Calculated properties

Compound, Space group, System, Method, Remark, Result
IrAl, Pm3̄m, "suspended 1.85 nm diameter [100]-oriented nanowire, 60 atoms/cell, cell formula Al₃₀Ir₃₀", RPBE on rescaled r2SCAN geometries, not checked against measurements, "energy per atom relative to the bulk crystal at 0 K 0.381 eV per atom; energy relative to bulk, normalised to the nominal surface area (T = 0 K) 2.05 J/m²"
V2N, P-31m, interstitial W, optB86b-vdW on r2SCAN geometries, not checked against measurements; it pushes an atom of V off its site, solution energy of W relative to bulk W 6.12 eV
"rhodium-doped penta-PdSe₂ monolayer, rhodium on the palladium site, free-standing", -, -, r2SCAN+rVV10, such values missed their lab check, (0/−1) level relative to the valence band maximum 1.06 eV; (0/−1) level's depth below the conduction band minimum 0.55 eV; ε(0/-1) − E_vac -4.55 eV
AlN (aluminum nitride), -, "N vacancy defect, charge -2, spin 1/2, about Cs symmetry, nucleus: Al with 3 N at 2.02 to 2.04 Å, with the most spin", HSE, the isotropic part lacks core polarization, smallest-magnitude principal value of the ²⁷Al hyperfine tensor -4.24 MHz; intermediate-magnitude principal value of the ²⁷Al hyperfine tensor 22.7 MHz; largest-magnitude principal component of A(²⁷Al) -35.7 MHz
the aqueous oxidation of the Ge-Te bond of GeH2(OH)-TeGeH3 (a cluster model of GeTe) by Br2, -, "3 further explicit waters, etchant at 1 mol/L, multistep oxidation", LC-ωPBE-D3(BJ)/SMD//B3LYP-D4, "this method missed its lab check; rough, as its top isn't a saddle", ΔG‡ at 25 °C (maximum rise in G from the reactants or any prior minimum) 43.8 kJ/mol; base-10 logarithm of the per-bond Eyring rate in s⁻¹ at 25 °C and an etchant concentration of 1 mol L⁻¹ 5.1
Al2O3 on GaN(0001), -, Ga atom (bonded to 3 N at 1.87 Å; 2.2 Å from the defect's centre; 1.3 Å into the GaN from the interface at the Ga face (0001) of GaN) at an O vacancy (charge +2; 0.8 Å into the amorphous Al2O3 from the interface at the Ga face (0001) of GaN) in a stack, PBEsol ΔSCF on HSE06 geometries, atoms' shifts narrowly missed their lab check; one small model of the interface; the glass has partly ordered; includes a wider rearrangement of the stack, Ga 2p binding energy shift with respect to the same atom without the defect 1.42 eV; initial-state contribution to the Ga 2p core-level shift relative to the same atom without the defect 1.68 eV; final-state contribution to the Ga 2p core-level shift relative to the same atom without the defect -0.26 eV
one Xe atom on free-standing graphene with a ten-atom hole (two fused rings) whose 8 rim atoms each carry one H, -, -, transition-state theory on rev-vdW-DF2 on r2SCAN+rVV10 geometries, "not checked against measurements; rough, by a factor of ten or more; no tunnelling", "log10 of the through-sheet barrier-crossing rate (s⁻¹ per pore, from the gas phase at 1 bar, 25 °C) -4.2; log10 of the through-sheet barrier-crossing rate (s⁻¹ per pore, from the gas phase at 1 bar, 400 °C) 1.5"
Si (silicon), -, "pair made of substitutional S and substitutional S, q = 0", r²SCAN, such values missed their lab check; one k-point can split like atoms by about 0.3 eV; the frozen core may make Si's shifts 10 to 20% too large, "initial-state Si 2p core-level shift (CLS) in binding energy vs. pristine bulk, mean over 6 atoms 3.1 Å from the defect centre 0.70 eV; initial-state Si 2p core-level shift (CLS) in binding energy vs. pristine bulk, mean over 4 atoms 4.0 Å from the defect centre 0.15 eV; initial-state Si 2p core-level shift (CLS) in binding energy vs. pristine bulk, mean over 6 atoms 4.9 Å from the defect centre 0.01 eV"
tetragonal perovskite PTO, -, "Si-on-O substitution, Wyckoff site 1b, CN = 1 (Ti), d_avg = 1.76 Å, elemental reservoirs", r2SCAN with HSE06 band edges, an unsure finite-size correction; not checked against measurements, formation energy with the Fermi level at midgap 2.62 eV; preferred defect charge q with the electron chemical potential at mid-gap 6 e
amorphous In-Ga-Zn oxide (In:Ga:Zn = 4:1:1), -, "Zn atom (bonded to 4 O at 1.91 to 2.15 Å), defect-free, quenched sample 2", r2SCAN with semicore states, such values missed their lab check; a learned potential made the glass, ⁶⁷Zn NQCC (C_Q) 36.7 MHz
gas-phase dissociation SiCpF2⁺ (rearranged) → SiF2⁺ + Cp, -, -, ωB97M-V//ωB97X-D3(BJ), not checked against measurements, 0 K dissociation energy 5.06 eV
"Zn/Mo co-substituted AlN in the layered hexagonal phase, kept flat, with cation-site fractions of 12.5% and 4.17%, respectively", -, "zero pressure, one Al₄₀Zn₆Mo₂N₄₈ SQS", HSE06 on r2SCAN+rVV10 geometries, "this method missed its lab check; a structure has almost no gap, so the k-mesh may be too coarse", theoretical electronic band gap (counting any defect levels) 0.70 eV
a free-standing (001) film of 6 cation layers cut from monoclinic (P21/c) HfO2, -, bare, LDA on r2SCAN+rVV10 geometries, not checked against measurements, surface formation energy (mean of both faces) 1.99 J/m²; energy difference E − Em (m: bulk monoclinic P21/c phase) 545.2 meV per cation; vacuum-level difference ΔE_vac between the two sides (absolute value) 0.00 eV
gaseous RuOF3⁺, -, "triplet, cation of: trifluorooxoruthenium", PBE0-D3(BJ)//ωB97X-D3(BJ), "the singlet is spin-contaminated, so the true gap is probably about twice this", relative electronic energy of the singlet (triplet = 0) 0.26 eV
the gas-phase reaction CH3C(O)OH + Si(OCH3)(OSiH3)3 → CH3OH + Si(OSiH3)3(OC(O)(CH3)), -, second reactant: a molecular model of a methoxy group; surface modeled: silica, PBE0-D3(BJ)//ωB97X-D3(BJ), not checked against measurements, "enthalpy of activation at 298 K (singlet pathway, from separated reactants) 16.9 kJ/mol"
short-circuited Pt(111)/Pca2_1-HfO₂(001)/Pt(111) heterostructure, -, "8 cation planes thick, fcc Pt strained to fit the film, abrupt single-domain model, polarization counted from cubic fluorite, at the interface that the polarization points away from", r2SCAN+rVV10, not checked against measurements; the electrode is strained by up to 6.2%; an electrode reconstructed, distance between the film's outermost cation plane and the first electrode plane 3.14 Å; intralayer buckling of the electrode's 1st layer 0.08 Å; area-normalized Bader charge of the adjacent half-electrode 1.03 e/nm²; average net Bader charge of the outermost O in the film -1.11 e; height of the film's outermost O atom relative to its last cation plane 1.18 Å